Computed values

gaseous AlF3, name: aluminium trifluoride by ωB97X-D3(BJ) → harmonic wavenumber (mode 1 of 6 in ascending order) 243 cm-1, harmonic wavenumber (mode 2 of 6 in ascending order) 246 cm-1, harmonic wavenumber (mode 3 of 6 in ascending order) 297 cm-1, harmonic wavenumber (mode 4 of 6 in ascending order) 694 cm-1, harmonic wavenumber (mode 5 of 6 in ascending order) 954 cm-1, harmonic wavenumber (mode 6 of 6 in ascending order) 956 cm-1
gaseous Mg(OH)⁻, singlet, anion of: hydroxomagnesium by ωB97X-D3(BJ) → harmonic wavenumber (mode 1 of 3 in ascending order) 260 cm-1, harmonic wavenumber (mode 2 of 3 in ascending order) 573 cm-1, harmonic wavenumber (mode 3 of 3 in ascending order) 3934 cm-1
4H-SiC (space group P6_3mc), C_Si–Mg_Si pair, 4H polytype, charge 0, C1 but nearly Cs symmetry, local vibrational mode: the highest of 4, mainly a stretch of C-C by PBEsol at r²SCAN's lattice (remark: the ground state's spin is unsure) → harmonic wavenumber 1219 cm-1
β-Si3N4(0001) with 6.0 NH2/nm² and 6.0 NH/nm², band of the wag of CH2 bonded to C and Si (mixed with the rock of CH3 bonded to C; one mode per cell) at the reacting site after the step N-H* + Si(nPr)Cl3 → N-Si(nPr)Cl2* + HCl, simulation cell of 1.5 nm² by GGA-PBEsol (remark: such values missed their lab check in r2SCAN+rVV10; the product may have lower forms) → harmonic wavenumber 1165 cm-1
Q³ α-cristobalite SiO2(101) surface (4.9 SiOH nm⁻²), band of the O-H stretch of weakly hydrogen-bonded OH bonded to Si (2 modes per cell) at the reacting site before the step O-HfCl3* + H2O → O-HfCl2(OH)* + HCl (earlier: HfCl4 binds at O-H and loses Cl as HCl), simulation cell of 1.6 nm² by r²SCAN+rVV10 (remark: such values missed their lab check in r2SCAN+rVV10) → harmonic wavenumber (intensity-weighted mean) 3780 cm-1, harmonic wavenumber with D in place of H 2754 cm-1
clean Si(111)-2×2 with adatoms, band of the antisymmetric Sn-H stretch of SnH3 bonded to Si (2 modes per cell) at the reacting site after the step SnH4(g) → SnH3* + H* (at an adatom and the nearest rest atom (bare Si and bare Si)), simulation cell of 1.5 nm² by GGA-PBEsol (remark: the product may have lower forms) → harmonic wavenumber (intensity-weighted mean) 1864 cm-1
β-Ga2O3 (space group C2/m), H_i–H_i pair, charge 0, Cs symmetry, local vibrational mode: the 3rd highest of 4, mainly a rattling of the whole H2 molecule by HSE06 at r²SCAN's lattice (remark: the structure may be metastable in r2SCAN) → harmonic wavenumber 949 cm-1
hydroxylated MgO(111), with 13.1 bridging OH per nm², band of the symmetric Si-C stretch of CH3 bonded to Si (one mode per cell) at the reacting site after the step O-H* + SiMe3(NMe2) → O-SiMe3* + HNMe2, simulation cell of 0.9 nm² by GGA-PBEsol (remark: such values missed their lab check in r2SCAN+rVV10; the product may have lower forms) → harmonic wavenumber 602 cm-1
cubic In2O3, Si_In, charge +1, S6 symmetry, local vibrational mode: the 3rd highest of 3 found about its light atoms, mostly of atoms other than the defect's Si, 2-fold degenerate, in a phonon gap by HSE06 at r²SCAN's lattice (remark: its lab check passed, but had no case like this; further local modes may be missing; may lie within the host's longitudinal optical band) → harmonic wavenumber 262 cm-1
theta-Al2O3, V_O–H_i pair, charge -1, at a 3-fold site of O, Cs symmetry, local vibrational mode: the 3rd highest of 3, a bend or wag of H across its bonds to Al and Al by PBEsol at r²SCAN's lattice → harmonic wavenumber 1117 cm-1
InGaZnO4 (space group P2/m), Si_Ga–Zn_Ga pair, Ga and Zn ordered in rows, charge 0, C1 symmetry, local vibrational mode: the highest of 4 by PBEsol at r²SCAN's lattice (remark: its lab check passed, but had no case like this) → harmonic wavenumber 881 cm-1
gaseous PHCl⁺, singlet, cation of: chlorohydridophosphorus by ωB97X-D3(BJ) → harmonic wavenumber (mode 1 of 3 in ascending order) 691 cm-1, harmonic wavenumber (mode 2 of 3 in ascending order) 958 cm-1, harmonic wavenumber (mode 3 of 3 in ascending order) 2416 cm-1